According to PBEsol ΔSCF on r²SCAN+rVV10 geometries, a surface Si atom (bonded to O and 3 Si; 1.7 Å below the surface's top heavy atom; one of 9 alike) of Si(111)–OH (one Si–OH bond on each surface Si) (remark: an idealized termination) has a Si 2p3/2 binding energy (referenced to the vacuum level, calibrated to one measured line) of 104.43 eV and a XPS chemical shift of Si 2p3/2 from the substrate component of 0.68 eV.